Computed values

With HSE, we obtain for the (010) orthorhombic AlPd2Sr surface [Pmmn] (film thickness 13.7 Å) (remark: doubtful) a density of states N(E) averaged over approximately E_F ± 0.2 eV of 0.253 states/eV per atom.
Calculations on the (110) cubic HfIr2Mn surface [Fm-3m] (film thickness 8.9 Å) with r²SCAN yield a density of states N(E) averaged over approximately E_F ± 0.2 eV of 0.543 states/eV per atom, a spin polarization ratio near the Fermi energy of -0.71 % and a maximum local spin moment of 4.239 Bohr magnetons.
With HSE, we obtain for the (110) tetragonal AlInZr2 surface [P4/mmm] (film thickness 6.5 Å) a density of states N(E) averaged over approximately E_F ± 0.2 eV of 0.660 states/eV per atom.
Calculations on the (110) monoclinic CGaTi3 surface [C2/m] (film thickness 5.9 Å) with r²SCAN yield a density of states N(E) averaged over approximately E_F ± 0.2 eV of 0.667 states/eV per atom.
With rev-vdW-DF2, we obtain for the (010) orthorhombic Ba2In4IrPd surface [Amm2] (film thickness 9.0 Å) a density of states N(E) averaged over approximately E_F ± 0.2 eV of 0.544 states/eV per atom.
With r²SCAN, we obtain for a (110)-oriented slab of Co2MgNb (thickness ≈ 9 Å, Ir substituted for the outermost Co) a density of states N(E) averaged over approximately E_F ± 0.2 eV of 0.534 states/eV per atom.
Calculations on the (010) orthorhombic Ga5Ge surface [Cmmm] (film thickness 11.9 Å) with vdW-DF3-opt2 (remark: doubtful) yield a density of states N(E) averaged over approximately E_F ± 0.2 eV of 0.424 states/eV per atom.
With GGA-PBEsol, we obtain for the (001) orthorhombic NiRuSi surface [Pnma] (film thickness 10.4 Å) a density of states N(E) averaged over approximately E_F ± 0.2 eV of 0.969 states/eV per atom.
With r²SCAN, we obtain for the (100) surface of SrMgGaGe2 [I-4m2] (4.3 Å film) a density of states N(E) averaged over approximately E_F ± 0.2 eV of 0.814 states/eV per atom.
Calculations on trigonal PdPt2Sr6 [P-31m] with DFT-LDA yield a density of states N(E) averaged over approximately E_F ± 0.2 eV of 0.492 states/eV per atom.
With r2SCAN+SOC, we obtain for the (101) tetragonal TiZn3Zr2 surface [P4/mmm] (film thickness 6.1 Å) a density of states N(E) averaged over approximately E_F ± 0.2 eV of 1.246 states/eV per atom.
Calculations on the (001) orthorhombic AsMgPd2 surface [Cmcm] (film thickness 14.4 Å) with GGA-PBEsol yield a density of states N(E) averaged over approximately E_F ± 0.2 eV of 0.460 states/eV per atom.